Computed values

Mg$_2$ZnCdO$_4$ (magnesium zinc cadmium oxide) (space group No. 1) (atomic ordering with P1 symmetry) was studied in SevenNet-0 (machine-learned potential), where its bulk modulus equals 147 GPa. AsF$_3$Ge$_3$O$_4$ (space group No. 1) was studied in SevenNet-0 (machine-learned potential) (remark: doubtful: it relaxed to a cell whose proportions differ from the given one's by over 8%), where its energy of formation equals -1.59 eV per atom. SbAlO3 (space group Cm) was studied in DFT (PBEsol), where its computed smallest direct gap equals 2.672 eV. Within DFT (r2SCAN), tetragonal NaGaTe2 (space group P-4m2) is found to have a volume of 34.2 Å³ per atom.